Calculated properties

According to transition-state theory on ωB97M-V//r2SCAN+rVV10, the reaction Ru(dmpd)* + H2 → RuH(dmpd)* + H* (with that H on an atom that held the fragment) on amorphous Si3N4 with 4.3 NH2 and 4.3 NH per nm², carrying the product of N-H* + Ru(dmpd)2 → N-Ru(dmpd)* + Hdmpd (1.16 nm² cell, gas at 10 Pa) (remark: not checked against measurements; its edge-sharing tetrahedra may be unusually reactive; one patch of a glass that a learned potential made; the precursor's own reaction is doubtful; the slab has a lower form) has a Arrhenius activation energy of the reaction from the adsorbed state (250 °C) of 0.49 eV, a log10 of the rate constant of the reaction from the adsorbed state in s⁻¹ (250 °C) of 8.2, a log10 of the reverse rate constant in s⁻¹ (250 °C) of 6.2 and a log10 of the forward rate per site in s⁻¹, ignoring the reverse reaction (250 °C) of -1.1.
According to transition-state theory on optB88-vdW//r2SCAN+rVV10, the reaction [C4H11O3Si]* + Mo(CO)6 → [C4H11O3Si]Mo(CO)5* + CO at a full inhibitor layer of butyltrihydroxysilane (bound by Si(nBu)(OH)3 → SiC4H11O3* + ½ H2; 5.6 per nm²), less one molecule per cell, on clean TiN(100) surface (1.78 nm² cell, gas at 10 Pa) (remark: not checked against measurements; a higher saddle may lie on the way; a structure isn't fully relaxed; from a constrained structure, not a true saddle; its electronic state is in doubt; with estimated vibrations) has a Arrhenius activation energy of the reaction from the adsorbed state (250 °C) of 2.96 eV and a log10 of the rate constant of the reaction from the adsorbed state in s⁻¹ (250 °C) of -17.9.
According to transition-state theory on rev-vdW-DF2//r2SCAN+rVV10, the reaction Ru(PhEt)(Et-chd) → Ru(PhEt)* + Et-chd (Ru(PhEt)(Et-chd) = (1-ethyl-1,4-cyclohexadiene)(ethylbenzene)ruthenium) on adsorbate-free amorphous Al$_{2}$O$_{3}$ (1.11 nm² cell, gas at 10 Pa) (remark: this method missed its lab check on sticking probabilities; a higher saddle may lie on the way; a lower path may exist; crowded by its periodic images; includes a rearrangement of the surface; one patch of a glass that a learned potential made; the saddle may be that of another motion) has a Arrhenius activation energy of the reaction from the adsorbed state (250 °C) of 1.99 eV and a log10 of the rate constant of the reaction from the adsorbed state in s⁻¹ (250 °C) of -3.4.
According to transition-state theory on r2SCAN+rVV10, the reaction SiH(NMe2)3 → Si(NMe2)3* + H* (SiH(NMe2)3 = tris(dimethylamino)silane) at a full inhibitor layer of butanethiol (bound by BuSH → C4H9S* + ½ H2; 5.7 per nm²) on clean Ru(0001) (1.57 nm² cell, gas at 10 Pa) (remark: not checked against measurements; from a constrained structure, not a true saddle; the inhibitors move aside, over an unknown barrier; with estimated vibrations) has a Arrhenius activation energy of the reaction from the adsorbed state (250 °C) of 5.76 eV, a log10 of the prefactor of the reaction from the adsorbed state in s⁻¹ (250 °C) of 10.4, a log10 of the rate constant of the reaction from the adsorbed state in s⁻¹ (250 °C) of -45.1 and a log10 of the reaction probability per collision (250 °C) of -59.3.
At the transition-state theory on r2SCAN+rVV10 level, the reaction [C4H9S]* + HfCp(OMe)3 → OMe* + [C4H9S]Hf(C5H5)(OMe)2 (HfCp(OMe)3 = (cyclopentadienyl)trimethoxohafnium) at a full inhibitor layer of butanethiol (bound by BuSH → C4H9S* + ½ H2; 6.1 per nm²) on bare Cu(111) (1.48 nm² cell, gas at 10 Pa) (remark: not checked against measurements; a surface atom is drawn up, over an unknown barrier; an inhibitor lifts off the surface, over an unknown barrier; from a constrained structure, not a true saddle; with estimated vibrations) shows a Arrhenius activation energy of the reaction from the adsorbed state (250 °C) of 3.98 eV, a log10 of the prefactor of the reaction from the adsorbed state in s⁻¹ (250 °C) of 10.5, a log10 of the rate constant of the reaction from the adsorbed state in s⁻¹ (250 °C) of -27.9 and a log10 of the reaction probability per collision (250 °C) of -43.2.
At the transition-state theory on rev-vdW-DF2//r2SCAN+rVV10 level, the reaction C4H10O3P* + H2O → BuPO3H2 + OH* at a full inhibitor layer of butylphosphonic acid (bound by BuPO3H2 → PC4H10O3* + ½ H2; 5.4 per nm²) on bare Co(0001) (1.47 nm² cell, gas at 10 Pa) (remark: r2SCAN+rVV10 missed its lab check on layers' densities and losses; a lower path may exist; a structure isn't fully relaxed) shows a Arrhenius activation energy of the reaction from the adsorbed state (250 °C) of 0.85 eV, a log10 of the rate constant of the reaction from the adsorbed state in s⁻¹ (250 °C) of 4.8, a log10 of the reverse rate constant in s⁻¹ (250 °C) of 9.1 and a log10 of the reaction probability per collision (250 °C) of -13.2.
According to transition-state theory on optB88-vdW//r2SCAN+rVV10, the reaction Ru(EtCp)2 → C14H17Ru* + H* (by C-H scission, on the surface's metal atoms; Ru(EtCp)2 = bis(ethylcyclopentadienyl)ruthenium) at a full inhibitor layer of aniline (bound by aniline → C6H6N* + ½ H2; 3.9 per nm²), less one molecule per cell, on (110)-oriented Mo with a (2×1) superstructure of O in threefold hollows (one O per two surface Mo atoms) (1.82 nm² cell, gas at 10 Pa) (remark: not checked against measurements; with estimated vibrations) has a Arrhenius activation energy of the reaction from the adsorbed state (250 °C) of 1.42 eV, a log10 of the rate constant of the reaction from the adsorbed state in s⁻¹ (250 °C) of -0.2, a log10 of the reverse rate constant in s⁻¹ (250 °C) of 6.9 and a log10 of the reaction probability per collision (250 °C) of -10.1.
According to transition-state theory on ωB97M-V//r2SCAN+rVV10, the reaction O-H* + Ir(MeCp)(chd) → O-Ir(MeCp)(chd·H)* (Ir(MeCp)(chd) = (1,3-cyclohexadiene)(methylcyclopentadienyl)iridium) on methylated amorphous SiO2 (a model of SiOCH), with 2.8 Si-CH3 and 1.4 OH per nm² (1.45 nm² cell, gas at 10 Pa) (remark: r2SCAN+rVV10 missed its lab check on sticking probabilities; one patch of a glass that a learned potential made; the slab may have a lower form) has a Arrhenius activation energy of the reaction from the adsorbed state (250 °C) of 1.47 eV, a log10 of the rate constant of the reaction from the adsorbed state in s⁻¹ (250 °C) of -2.8, a log10 of the reverse rate constant in s⁻¹ (250 °C) of 2.1 and a log10 of the forward rate per site in s⁻¹, ignoring the reverse reaction (250 °C) of -9.2.